Computed values

We ran ωB97M-V/SMD//B3LYP-D4 with no outer waters on aqueous [MnO4]²⁻ (tetrahedral, doublet) and found that its HOMO energy is -8.507 eV, its LUMO energy (may be a diffuse state) is -0.791 eV, its continuum solvation energy is -965.7 kJ/mol and its dipole moment (about the center of mass) is 0.00 D.
We ran ωB97M-V//ωB97X-D3(BJ) on the GaCl⁺ + AsH3 dissociation channel of isolated GaCl(AsH3)⁺ (remark: not checked against measurements) and found that its dissociation energy at 0 K is 1.57 eV.
We ran DFT-HSE06 on V_O with 2 added H near the a-Al2O3/a-InGaZnO4 interface (2.0 Å into the amorphous Al2O3 from interface 1) (remark: one site in one model; the passivant doesn't stay bonded at the defect; its depth differs with its charge) and found that its net spin moment (charge state +4) is 0.00 μB.
When a free-standing (101) film of 8 cation layers cut from polar orthorhombic (Pca21) ZrO2 (polar axis c, with 3 H2O taken up on each face per 37 Å² cell) is calculated with one-shot HSE06 on r2SCAN+rVV10 orbitals and geometries (remark: not checked against measurements; it may have no barrier to the lower form; sensitive to the arrangement of H; only metastable), the change in ionisation energy from the bare film (from the bulk band edge, mean of both faces) is -0.41 eV.